crystal; space group; system; functional; remark; result
InScB2S6; R-3; -; revTPSS; -; hole mass (harmonic mean over directions) 0.640 m_e
VGeSi; P4mm; -; r²SCAN; doubtful: it includes the strain energy of another functional's geometry; formation energy -0.21 eV/atom
LaGaSc2O6; R3; at the lattice parameters of LaGaAl2O6; MACE-MPA-0+D3(BJ) (machine-learned potential); -; "elastic constant C44 86.03 GPa; Poisson's ratio (Hill average) 0.364; longitudinal speed of sound in a polycrystal 8.121 km/s; transverse speed of sound in a polycrystal 3.753 km/s; elastic Debye temperature 575.0 K"
Fe2Ni; Cmmm; -; SevenNet-l3i5 (machine-learned potential); -; volume 11.6 Å³/atom